| Compound | Symmetry | Case | Theory | Remark | Result | measured |
|---|---|---|---|---|---|---|
| Sc<sub>4</sub>Co<sub>2</sub>Au | - | (0001)-oriented film, slab thickness of about 14 Å, indexed in the ordered cell, Sc atoms nearest the surface replaced with Zr | GGA-PBEsol | - | density of states N(E) averaged over approximately E<sub>F</sub> ± 0.2 eV 0.662 states/eV per atom | - |
| TaMoSiC<sub>3</sub> | P3m1 | substitutional boron impurity at the carbon site (next to 3 Mo and 1 Ta), substitution level 1/12 | HSE12s | doubtful: the average over energy may be far from the value at the Fermi level itself, and can even change the other way | density of states N(E) averaged over approximately E<sub>F</sub> ± 0.4 eV 0.322 states/eV per atom | - |
| CsRbLa<sub>2</sub>O<sub>4</sub> | P-6m2 | - | GGA-PBEsol | - | mean atomic volume 19.9 A^3/atom | - |
| Mg2AgGaS4 | I-42m | - | SevenNet-0 (machine-learned potential) | - | E<sub>f</sub> -0.96 eV per atom | - |
| L10 CoNi | - | (110)-oriented surface, thickness t = 3.4 Å | r²SCAN+SOC | doubtful | work function 4.73 eV | - |
| CdS | P4<sub>2</sub>/mnm | (101)-oriented surface, thickness t = 10.7 Å | MS2 | - | CBM depth below vacuum 4.14 eV | CdS (P63mc): electron affinity = 4.5 eV (approximate value) |
| alpha-Ga<sub>4</sub>GeO<sub>8</sub> | - | substitutional molybdenum impurity at the gallium site (4-fold site), doped with 8.33% molybdenum | r2SCAN meta-GGA | - | a 12.10 Å; b 2.985 Å; cell parameter along the c axis 9.539 Å; avg. dopant–NN distance (4 neighbors) 1.990 Å; relative variation of the volume per atom 0.380 % | - |
| SiO<sub>2</sub> | C2/c | substitutional vanadium impurity at the silicon site (site 1 of 2), doped with 16.7% vanadium | TASK | - | M<sub>tot</sub> per cell 1 μ_B; largest atomic spin magnetic moment 1.006 μ_B | - |
| PbMn<sub>2</sub>O<sub>6</sub> | P-31m | - | r2SCAN meta-GGA | not the ground state | elastic constant C<sub>44</sub> 83.92 GPa; largest atomic spin magnetic moment 2.589 μ_B; Hill-averaged Poisson ratio 0.292; aggregate compressional wave velocity V<sub>P</sub> 6.554 km s⁻¹; transverse wave speed c<sub>T</sub> in a polycrystalline solid 3.553 km s⁻¹; Θ<sub>D</sub> (elastic) 535.7 K | - |
| Nb<sub>3</sub>WMo<sub>6</sub> | P2<sub>1</sub>/m | - | PET-OMAD-S (machine-learned potential) | - | bulk modulus B 228 GPa | - |
| CoNi<sub>3</sub>Cu<sub>2</sub> | Pmn2<sub>1</sub> | (100)-oriented surface, thickness t = 3.7 Å | HSE03 | doubtful | spin polarisation in the vicinity of the Fermi level -21.39 % | - |
| Nb<sub>2</sub>BAs | P6<sub>3</sub>/mmc | (11-20)-oriented surface, thickness t = 8.4 Å | HSE06 hybrid DFT | - | work function 4.13 eV | - |
| Pb<sub>3</sub>SnO<sub>6</sub> | R-3 | (11-20)-oriented surface, thickness t = 8.9 Å | DFT-LDA | doubtful: the cells may differ in a second way, such as a distortion that only some of them made, so their differences needn't come from the stated change | CBM depth below vacuum 4.86 eV | - |
| YSc2Sb3 | - | (100) film, about 8 Å thick ({110} on the underlying cubic axes) | HSE06 hybrid DFT | - | work function 4.08 eV | - |
| LiCd<sub>2</sub>GaS<sub>4</sub> | I-42m | substitutional gold impurity at the cadmium site, substitution level 1/8 | GGA-PBEsol | doubtful | M<sub>tot</sub> per cell 0.331 μ_B; largest atomic spin magnetic moment 0.089 μ_B | - |
| CaYPd<sub>6</sub> | P-6m2 | neutral interstitial hydrogen, 24 atoms/cell | r²SCAN+SOC | - | density of states N(E) averaged over approximately E<sub>F</sub> ± 0.4 eV 0.569 states/eV per atom | - |
| Mg<sub>2</sub>Pd<sub>4</sub>AuBi | R-3m | (11-20)-oriented surface, thickness t = 4.5 Å | r2SCAN meta-GGA | - | work function 4.14 eV | - |
| Zr4NS | - | (110) film, about 8 Å thick ({100} on the underlying tetragonal axes), with Se for the outermost S | HSE06 hybrid DFT | - | density of states N(E) averaged over approximately E<sub>F</sub> ± 0.2 eV 0.700 states/eV per atom | - |
| Nb<sub>4</sub>B<sub>2</sub>SnS | P-6m2 | neutral boron-on-sulfur antisite, 32 atoms/cell | HISS | doubtful: the average over energy may be far from the value at the Fermi level itself, and can even change the other way | density of states N(E) averaged over approximately E<sub>F</sub> ± 0.4 eV 0.318 states/eV per atom | - |
| TaGeSb | P4/nmm | (100) surface, 5.6 Å film | HISS+SOC | - | calculated E<sub>gap</sub> 0.00 eV | - |
| TaNbMoMn | F-43m | neutral manganese-site vacancy, 32 atoms/cell | GGA-PBEsol | - | density of states N(E) averaged over approximately E<sub>F</sub> ± 0.4 eV 0.747 states/eV per atom | - |
| MgZn<sub>7</sub>S<sub>4</sub>Se<sub>4</sub> | Cm | substitutional tellurium impurity at the sulfur site (site 2 of 4), substitution level 1/8 | r2SCAN meta-GGA | - | a 14.67 Å; b 3.966 Å; cell parameter along the c axis 13.71 Å; avg. dopant–NN distance (4 neighbors) 2.590 Å; relative variation of the volume per atom 2.470 % | - |
| SrCaPtAu | F-43m | (110)-oriented surface, thickness t = 5.1 Å | HSE06 hybrid DFT | - | calculated E<sub>gap</sub> 0.00 eV | - |
| CrWN<sub>2</sub> | Cm | substitutional titanium impurity at the tungsten site, substitution level 1/8 | r2SCAN meta-GGA | doubtful: it includes the strain energy of another functional's geometry | energy of substitution -3.83 eV | - |
| Zr<sub>2</sub>TaNb<sub>3</sub>N<sub>2</sub> | Imma | - | r²SCAN+D3(BJ)-ATM | - | E<sub>f</sub> -0.96 eV per atom | - |
| Sc<sub>4</sub>ZrTi<sub>6</sub>Mn<sub>5</sub>P<sub>8</sub> | Cmm2 | - | r2SCAN meta-GGA | doubtful | calculated E<sub>gap</sub> 0.00 eV | - |
| Ba<sub>3</sub>GaO<sub>5</sub> | I4/mcm | neutral gallium-site vacancy, 36-atom supercell, referenced to the pure elements | r2SCAN meta-GGA | - | E<sub>form</sub> 5.96 eV | - |
| Zr<sub>2</sub>CoNi<sub>3</sub>Si<sub>4</sub> | P-4m2 | neutral cobalt-on-zirconium antisite, 40 atoms/cell | r2SCAN meta-GGA | - | density of states N(E) averaged over approximately E<sub>F</sub> ± 0.4 eV 0.363 states/eV per atom; spin polarisation in the vicinity of the Fermi level 10.19 %; M<sub>tot</sub> per cell 6.237 μ_B; largest atomic spin magnetic moment 2.021 μ_B | - |
| HgPb2Br4 | C2/m | (001) surface, 14.4 Å film | r2SCAN meta-GGA | - | CBM depth below vacuum 4.14 eV | - |
| La2Fe2P2N | C2/m | (110) surface, 6.9 Å film | r²SCAN+rVV10 | doubtful: it includes the strain energy of another functional's geometry | surface energy σ 1.59 J/m2 | - |
| Ni<sub>3</sub>N | P6<sub>3</sub>22 | substitutional platinum impurity at the nickel site, substitution level 1/18 | DFT-LDA | doubtful: it includes the strain energy of another functional's geometry | energy of substitution 1.09 eV | - |
| IrPt<sub>2</sub>B<sub>2</sub> | C2/m | (100)-oriented surface, thickness t = 12.1 Å | HSE06 hybrid DFT | - | work function 5.27 eV | - |